Computed values

At the r2SCAN+rVV10 level, Tl₄SnS₄ (P2₁/c, no. 14) shows a mean electron effective mass of 0.68 electron masses. According to r2SCAN+rVV10, Fr₂KH₃ (Immm, no. 71) has a mean Bader charge (Fr) of 0.75 e, a mean Bader charge (K) of 0.80 e and a mean Bader charge (H) of -0.76 e. According to r2SCAN+rVV10, C13H12N2O4S2 (P-1) has an electrons per atom (filled shells, C 2p) of 2.6, a band centre from the valence band top (filled shells, C 2p) of -5.58 eV, an electrons per atom (filled shells, H 1s) of 0.7, a band centre from the valence band top (filled shells, H 1s) of -6.00 eV, an electrons per atom (filled shells, O 2p) of 4.3 and a band centre from the valence band top (filled shells, O 2p) of -4.88 eV. According to r2SCAN+rVV10 shifted to the HSE06 gap, C₁₄H₁₄CdO₈ (P-1, no. 2) has a refractive index at long wavelengths of 1.79, an electronic permittivity of 3.22, a refractive index at 589 nm of 1.85, a birefringence at long wavelengths of 0.457, a birefringence at 589 nm of 0.542 and a Abbe number of 17. At the r²SCAN level, Sr2Pd3Sn2 (C2/m) shows a unscreened plasma energy of free electrons of 3.16 eV, a least unscreened plasma energy over polarisations of 0.99 eV, a lowest plasmon of 11.60 eV, a plasmonic quality −ε1/ε2 at 633 nm of 0.21, a sunlight absorbed by an opaque piece of 46 % and a daylight through a 10 nm film of 37 %. At the r2SCAN+rVV10 level, Ag3Te2Se4 (C2/m) shows a colour CIELAB (L*) of 74, a colour CIELAB (a*) of 0.00, a colour CIELAB (b*) of 1 and a colour CIELAB (C*) of 1. At the r²SCAN level, BaIr₂BP (I4mm, no. 107) shows a unscreened plasma energy of free electrons of 2.75 eV, a least unscreened plasma energy over polarisations of 2.66 eV, a lowest plasmon of 16.58 eV, a sunlight absorbed by an opaque piece of 57 %, a daylight through a 10 nm film of 40 % and a width of hyperbolic range of 0.00 eV. According to r²SCAN, Ag2Rh3O8 (C2/m) has a volume of 12.4 Å³ per atom. At the r2SCAN+U level, AgCrF₄ (Cmmm, no. 65) shows a hole mass (along a) of 1.3 m_e and a hole mass (along c) of 4.2 m_e. According to r²SCAN, Sc₂Fe₂CP₂ (C2/m, no. 12) has a mean Bader basin volume (Sc) of 10.3 Å³, a mean Bader basin volume (Fe) of 10.9 Å³, a mean Bader basin volume (C) of 12.4 Å³ and a mean Bader basin volume (P) of 18.5 Å³. According to r²SCAN, Ba₂AgZn₅ (Cmcm, no. 63) has a colour CIELAB (L*) of 85, a colour CIELAB (a*) of -2, a colour CIELAB (b*) of 10 and a colour CIELAB (C*) of 10. According to r2SCAN+rVV10, La₄N₂Te₂S (C2/m, no. 12) has a shear modulus of 30.7 GPa, a Young's modulus of 78.2 GPa, a Poisson ratio of 0.27, a density of 6.08 g/cm³, a hydrostatic bulk modulus of 57.1 GPa and a universal anisotropy index of 0.41.